Computed values

CsYLuBr7 (space group Amm2) by LAK (remark: doubtful) -> hole mass (harmonic mean over directions) 3.332 m_e
TaSi2C3 (space group I-4m2), neutral H in an interstitial position, 30-site supercell by r²SCAN -> density of states within about 0.4 eV of the Fermi level 0.281 states/eV per atom
Sc3InN4 (space group Cmmm), neutral In antisite on the Sc site (site 3 of 3), 32-site supercell by HSE06 -> calculated widest gap near the Fermi level 2.161 eV, calculated gap between filled and empty levels 2.161 eV
FrLi2As (space group Pmmn), (010) surface, 17.6 Å film by HSE06 -> mean distance to the nearest neighbour 2.810 Å, distance between the film's outermost nuclei 16.46 Å, shortest distance between two atoms 2.510 Å